Calculated properties

Within HSEsol, substitutional carbon on the oxygen site adjacent to a sodium interstitial in low quartz (silica) (in its lowest form at each charge) (remark: not checked against measurements) is found to have a P_min (q = -1, EF at VBM), lowest principal value of the elastic dipole tensor Pij (P > 0 for expansion) of 1.1 eV, a P2 (principal elastic dipole components ordered P1 ≤ P2 ≤ P3, positive = expansive), q = -1, EF = E_VBM of 5.0 eV and a highest elastic dipole principal value for the defect with charge -1, Fermi level at the top of the valence band (expansion positive) of 9.5 eV.

Within DD-r2SCAN, a cadmium vacancy adjacent to a cadmium vacancy in zincblende cadmium telluride (F-43m) (in its lowest form at each charge) (remark: not checked against measurements) is found to have a P_min (q = -2, EF at VBM), lowest principal value of the elastic dipole tensor Pij (P > 0 for expansion) of -13.1 eV, a P2 (principal elastic dipole components ordered P1 ≤ P2 ≤ P3, positive = expansive), q = -2, EF = E_VBM of -8.5 eV and a highest elastic dipole principal value for the defect with charge -2, Fermi level at the top of the valence band (expansion positive) of -7.6 eV.

Substitutional lanthanum on the calcium site adjacent to substitutional sodium on the calcium site in α-calcium fluoride (in its lowest form at each charge) was studied in DD-r2SCAN (remark: the supercell may bias an open shell's anisotropy; not checked against measurements), where its P_min (q = -1, EF at VBM), lowest principal value of the elastic dipole tensor Pij (P > 0 for expansion) equals 7.0 eV, its P2 (principal elastic dipole components ordered P1 ≤ P2 ≤ P3, positive = expansive), q = -1, EF = E_VBM equals 9.6 eV and its highest elastic dipole principal value for the defect with charge -1, Fermi level at the top of the valence band (expansion positive) equals 10.7 eV.

Al on Ge's site next to N on O's site in alpha-quartz GeO2 (P3121) (in its lowest form at each charge) was studied in DD-r2SCAN (remark: the supercell may bias an open shell's anisotropy; depends on the cell's size; not checked against measurements), where its P_min (q = +1, EF at VBM), lowest principal value of the elastic dipole tensor Pij (P > 0 for expansion) equals -16.6 eV, its P2 (principal elastic dipole components ordered P1 ≤ P2 ≤ P3, positive = expansive), q = +1, EF = E_VBM equals 4.2 eV and its highest elastic dipole principal value for the defect with charge +1, Fermi level at the top of the valence band (expansion positive) equals 6.3 eV.

Within r2SCAN, substitutional sulfur adjacent to a hydrogen interstitial in C (carbon) (Fd-3m) (in its lowest form at each charge) is found to have a P_min (q = +1, EF at VBM), lowest principal value of the elastic dipole tensor Pij (P > 0 for expansion) of 19.8 eV, a P2 (principal elastic dipole components ordered P1 ≤ P2 ≤ P3, positive = expansive), q = +1, EF = E_VBM of 33.3 eV and a highest elastic dipole principal value for the defect with charge +1, Fermi level at the top of the valence band (expansion positive) of 33.3 eV.

Within DD-r2SCAN, substitutional boron on the carbon site adjacent to substitutional gallium on the silicon site in 4H-silicon carbide (in its lowest form at each charge) (remark: not checked against measurements) is found to have a P_min (q = 0), lowest principal value of the elastic dipole tensor Pij (P > 0 for expansion) of 3.7 eV, a second-largest principal component of the elastic dipole tensor for charge state 0 (positive if the defect expands the lattice) of 17.2 eV and a maximum eigenvalue of the elastic dipole tensor Pij for q = 0 (positive = expansive) of 18.3 eV.

Within DD-r2SCAN, substitutional carbon on the oxygen site adjacent to substitutional tungsten on the hafnium site in monoclinic hafnium oxide (P2_1/c) (in its lowest form at each charge) (remark: the supercell may bias an open shell's anisotropy; not checked against measurements) is found to have a P_min (q = -1, EF at VBM), lowest principal value of the elastic dipole tensor Pij (P > 0 for expansion) of -4.0 eV, a P2 (principal elastic dipole components ordered P1 ≤ P2 ≤ P3, positive = expansive), q = -1, EF = E_VBM of 6.4 eV and a highest elastic dipole principal value for the defect with charge -1, Fermi level at the top of the valence band (expansion positive) of 9.4 eV.

Within r2SCAN, substitutional silicon on the hafnium site adjacent to substitutional tantalum on the hafnium site in HfZrO4 (HZO) (Pc) (an ordered alloy, in its lowest form at each charge) (remark: not checked against measurements) is found to have a P_min (q = -1, EF at VBM), lowest principal value of the elastic dipole tensor Pij (P > 0 for expansion) of -5.2 eV, a P2 (principal elastic dipole components ordered P1 ≤ P2 ≤ P3, positive = expansive), q = -1, EF = E_VBM of 6.5 eV and a highest elastic dipole principal value for the defect with charge -1, Fermi level at the top of the valence band (expansion positive) of 7.4 eV.